DFT results

DFT-HSE06 run on triclinic CsB3S5 (space group #1), +1.5% strain applied along the [100] axis finished: longest center-to-vertex distance in the Cs coordination polyhedron = 4.405 Å, mean ε_trans = -0.473 %